DFT results

DFT-PBEsol gives ScNbSiGe (space group #26) a mass density of 5.986 g/cc, an average nearest-neighbor distance of 2.567 Å, an a-axis length of 3.766 Å, a lattice parameter b of 5.179 Å, a cell length c of 6.786 Å and a mean distance between the niobium site and the 7 closest atoms of 2.723 Å.
DFT (LDA) predicts that Mn₆InZnN₂ (space group #123) has a mass density of 8.531 g/cc, an average nearest-neighbor distance of 2.016 Å, an a-axis length of 3.743 Å, a cell length c of 7.471 Å and a mean distance between the indium site and the 12 closest atoms of 2.680 Å.
DFT-PBEsol gives Hf₂Nb₂N₃ (space group #160) a mass density of 11.22 g/cc, an average nearest-neighbor distance of 2.200 Å, an a-axis length of 3.106 Å, a cell length c of 31.06 Å and a mean distance between the niobium site and the 6 closest atoms of 2.215 Å.
DFT-PBE gives BP2N (space group Pmm2) a mass density of 3.357 g/cc, an average nearest-neighbor distance of 1.844 Å, an a-axis length of 2.899 Å, a lattice parameter b of 3.747 Å, a cell length c of 3.952 Å and a mean distance between the phosphorus site and the 4 closest atoms of 2.116 Å.
DFT-r2SCAN predicts that Mg₄Ag₃Au (space group #229) (biaxial ε∥ = -2.25%, (001) plane) has a mass density of 7.279 g/cc, an average nearest-neighbor distance of 2.841 Å, a shortest bond length from Mg to its first coordination sphere of 2.841 Å, a largest Mg–ligand distance in the first coordination shell of 2.841 Å and a relative change in the (001) interplanar spacing of 3.346 %.
DFT (LDA) gives CsCl-type CoAl a mass density of 6.501 g/cc, an average nearest-neighbor distance of 2.425 Å, an a-axis length of 2.800 Å and a mean distance between the cobalt site and the 8 closest atoms of 2.425 Å. Experiment gives it a density of 6.04 g/cm³ (given as specific gravity) and a = 2.86 Å (CsCl type).
DFT-r2SCAN gives rock-salt SrO (space group #225) a mass density of 4.982 g/cc, an average nearest-neighbor distance of 2.585 Å, an a-axis length of 5.170 Å and a mean distance between the strontium site and the 6 closest atoms of 2.585 Å. In the lab, it shows a density of 4.99 g/cm³ (cubic, single crystal, 300 K) and a = 5.15 Å (rock salt).
DFT-PBE predicts that Mg₃B₂S₆ (space group #58) has a mass density of 2.332 g/cc, an average nearest-neighbor distance of 2.035 Å, an a-axis length of 5.648 Å, a lattice parameter b of 6.821 Å, a cell length c of 10.60 Å and an average S-site bond length (first coordination sphere) of 1.835 Å.
DFT-PBEsol gives wurtzite InN (space group #186) a mass density of 6.940 g/cc, an average nearest-neighbor distance of 2.153 Å, an a-axis length of 3.532 Å, a cell length c of 5.707 Å and a mean distance between the indium site and the 4 closest atoms of 2.155 Å. In the lab, it shows a density of 6.88 g/cm³ (wurtzite, 300 K) and a = 3.545 Å (300 K).
DFT-PBEsol gives CuAu-type InGaAs₂ a mass density of 5.467 g/cc, an average nearest-neighbor distance of 2.513 Å, an a-axis length of 4.148 Å, a cell length c of 5.903 Å and a mean distance between the arsenic site and the 4 closest atoms of 2.547 Å.
DFT-PBEsol predicts that Mo₇Rh (space group #38) has a mass density of 10.53 g/cc, an average nearest-neighbor distance of 2.598 Å, an a-axis length of 2.598 Å, a lattice parameter b of 9.220 Å, a cell length c of 10.20 Å and a mean distance between the molybdenum site and the 12 closest atoms of 2.800 Å.
DFT (LDA) predicts that ScLaTiAlO6 (space group R3) has a mass density of 5.346 g/cc, an average nearest-neighbor distance of 1.972 Å, an a-axis length of 5.249 Å, a cell length c of 13.85 Å and a mean distance between the titanium site and the 6 closest atoms of 2.051 Å.